- amorphous Al$_{2}$O$_{3}$ surface with an OH density of 7.2 nm⁻², full inhibitor layer of trimethoxy(phenyl)silane (bound by SiPh(OMe)3 + H* → SiC8H11O2* + CH4O), 1.11 nm² supercell, coverage of 2.7 molecules/nm²: r2SCAN+rVV10 (remark: one patch of a glass that a learned potential made; sensitive to the site; the full layer is bonded otherwise than a lone molecule; the slab has a lower form) mean length of the Si-O bonds to the surface 1.61 Å, mean Bader charge of a molecule's largest adsorbed fragment 0.81 e, change in the cell's dipole moment from the uninhibited surface (positive if its positive end points outward) 0.38 e Å